Calculated properties

YFr₃F₇ (Cm); r²SCAN; hole effective mass along the b axis 1.6 m_0; hole effective mass at 6° from the normal to the ab plane 12 m_0